tetragonal La₂FeIr₄Ge₃ [P4̄m2]
functional: DFT-PBEsol
remark: not the ground state
lowest q = 0 optical phonon frequency ν_opt (minus sign if imaginary): 61.81 1/cm